DFT results

the homogeneous gas reaction in which Si(CH3)4 and GeH4 swap ligands to yield SiH(CH3)3 and GeH3CH3 was studied in transition-state theory with Eckart tunneling on PBE0-D3(BJ)//ωB97X-D3(BJ) (remark: not checked against measurements), where its log₁₀[k_∞(100 °C)/(cm³ molec⁻¹ s⁻¹)] equals -58.9, its log₁₀[k_∞(200 °C)/(cm³ molec⁻¹ s⁻¹)] equals -49.1, its log₁₀[k_∞(300 °C)/(cm³ molec⁻¹ s⁻¹)] equals -42.8 and its log₁₀[k_∞(400 °C)/(cm³ molec⁻¹ s⁻¹)] equals -38.3.